Formula, Space group, System, Functional, Remark, Result
Ta2ZnSn, Pmmm, +1.6% biaxial strain in the (001) plane, SCAN, -, density of states within about 0.2 eV of the Fermi level 0.511 states/eV per atom
Ca2AgSn, Amm2, "+2.4% biaxial strain in the (100) plane, other dimensions held", DFT-PBEsol, "doubtful: the k-mesh, or the interpolation on it, may be too coarse", density of states within about 0.2 eV of the Fermi level 0.570 states/eV per atom; mean Fermi velocity 4.200 10⁵ m/s
MnFe3Pt4, I4/mmm, on the lattice of MnFe3Ni4, WC, -, density of states within about 0.2 eV of the Fermi level 0.882 states/eV per atom; spin polarisation near the Fermi level 25.29 %; largest spin moment on one atom 2.600 μB
CsCl-type TaMo, -, -, DFT-PBEsol, -, density of states within about 0.2 eV of the Fermi level 0.582 states/eV per atom; mean Fermi velocity 8.071 10⁵ m/s
Ti3NiSi4, Pmm2, at 16 GPa, DFT (LDA), -, density of states within about 0.2 eV of the Fermi level 0.634 states/eV per atom
AuC12, -, two-dimensional crystal, DFT (LDA), -, density of states within about 0.2 eV of the Fermi level 0.101 states/eV per atom
PdFePtNi, Pmmm, -, LDA (VWN), -, density of states within about 0.2 eV of the Fermi level 0.926 states/eV per atom; spin polarisation near the Fermi level -59.49 %; largest spin moment on one atom 3.121 μB
Ge3C, P3m1, "+1.6% biaxial strain in the (0001) plane, other dimensions held", DFT-r2SCAN, -, "density of states within about 0.2 eV of the Fermi level 0.120 states/eV per atom; energy relative to the unstrained cell 6.179 meV/atom; mean in-plane stress, positive in tension 3.510 GPa"
PbSi4Ge5, Cm, -, revPBE, doubtful, density of states within about 0.2 eV of the Fermi level 0.056 states/eV per atom
VWO5, I4mm, on the lattice of HfWO5, DFT-PBE, -, density of states within about 0.2 eV of the Fermi level 0.346 states/eV per atom; spin polarisation near the Fermi level 90.11 %; largest spin moment on one atom 0.942 μB
Ru2Nb3N5, R-3m, at 6 GPa, DFT (LDA), -, density of states within about 0.2 eV of the Fermi level 0.352 states/eV per atom
ordered Hf0.5Zr0.5N, Pmmn, -1% biaxial strain in the (001) plane, DFT-PBEsol, -, "density of states within about 0.2 eV of the Fermi level 0.247 states/eV per atom; energy relative to the unstrained cell 4.468 meV/atom; mean in-plane stress, positive in tension -6.227 GPa"
TaWS4, P-6m2, +1% biaxial strain in the (0001) plane, DFT-PBE, -, density of states within about 0.2 eV of the Fermi level 0.392 states/eV per atom
CuScO2, P4/mmm, -, DFT (LDA), -, density of states within about 0.2 eV of the Fermi level 0.298 states/eV per atom; mean Fermi velocity 5.195 10⁵ m/s
W3Ta3PtAg, Pmmm, -, rev-vdW-DF2, -, density of states within about 0.2 eV of the Fermi level 0.813 states/eV per atom
RuNiCu, Fmm2, -, AM05, -, density of states within about 0.2 eV of the Fermi level 1.458 states/eV per atom; mean Fermi velocity 2.549 10⁵ m/s